{"compound": "NbPt2Ge3", "space_group": "Pm", "method": "HSE03", "calculated band gap [eV]": 0.00}
{"compound": "η-manganese(II) nitride", "space_group": "I4/mmm", "method": "optB86b-vdW", "cell volume per atom [Å³/atom]": 9.5}
{"compound": "TaNbRu4Pt2", "space_group": "I4/mmm", "method": "HSE06 hybrid DFT", "formation enthalpy [eV/atom]": -0.57}
{"compound": "RbK3Zn2As2H2", "space_group": "Pm", "method": "r2SCAN meta-GGA", "lattice constant a [Å]": 6.983, "unit-cell edge length b [Å]": 4.174, "unit-cell edge length c [Å]": 9.627, "calculated density [g/cm3]": 3.052, "mean nearest-neighbor separation [Å]": 2.341, "β (conventional cell) [°]": 109.8}